rock salt scandium(III) nitride (space group Fm-3m, No. 225) / PBEsol / longitudinal wave speed cL in a polycrystal 9.960 km s⁻¹ / transverse sound velocity vt of the polycrystalline aggregate 6.161 km s⁻¹ / Debye temperature ΘD from the average sound velocity 906.0 K; vs observed: Debye temperature 721 K
Ga3AlP3As (space group Amm2) / PBE / lattice parameter a 3.935 Å / b-axis lattice constant 7.872 Å / lattice parameter c 11.13 Å / mass density 3.892 g/cm^3 / avg. NN distance rNN 2.394 Å
Pb3GeSSe2Te, nanosheet, uniaxially strained by +0.75% along a shortest lattice vector / PBEsol (remark: doubtful) / ionization potential (IP) 4.66 eV
Ti2NbVN4 (space group C2/m, No. 12) / PBE (remark: doubtful: it includes the strain energy of another functional's geometry) / E_f -1.37 eV/atom
Sr3LaV2O9 (space group P63/mmc) / PBE+U / net magnetization 0.07 μB per atom
CdMnSe2 (space group P3m1, No. 156) / PBEsol (remark: not the ground state) / volume per atom 26.4 Å3/atom
CoMn2SnO6 (space group R3, No. 146) / PBE / volume per atom 10.8 Å3/atom
AlTaO4 (space group Pc), on the lattice of ScTaO4 / LDA (remark: without LO-TO splitting) / highest optical phonon frequency at Γ 751 cm^-1
B2NP (space group P3m1, No. 156), under 6 GPa pressure / r2SCAN+D3(BJ) / relative volume change -7.914 %
Al2GaN3 (space group P3m1) / PBEsol / mass density 4.261 g/cm^3 / avg. NN distance rNN 1.906 Å / lattice parameter a 3.136 Å / lattice parameter c 15.17 Å / average distance from the Al site to its 4 nearest neighbors 1.902 Å
CuH4CoO4 (space group P-1, No. 2) / HSE06 / largest single-site spin moment (m_max) 2.634 μB
CoAgCu2 (space group Cmmm) / EAM (force field) / Hill-averaged shear modulus GH 31.21 GPa / Young's modulus E in the Hill approximation 86.33 GPa / Poisson's ratio νH in the Hill approximation 0.383 / longitudinal wave speed cL in a polycrystal 4.236 km s⁻¹ / transverse sound velocity vt of the polycrystalline aggregate 1.844 km s⁻¹ / Debye temperature ΘD from the average sound velocity 261.8 K